Calculated properties

Crystal, Space group, measured, Functional, ΔEf [eV/atom]
tetragonal spinel ZnMn₂O₄, -, "formation enthalpy = -1337 kJ/mol, or -1.9796 eV/atom (hetaerolite, 298.15 K)", r2SCAN, -2.0
PdBi, #14, -, r2SCAN, -0.3
Ca₄Ga₃Si, #25, -, r2SCAN, -0.6
MnNi₂As, #225, -, r2SCAN, -0.2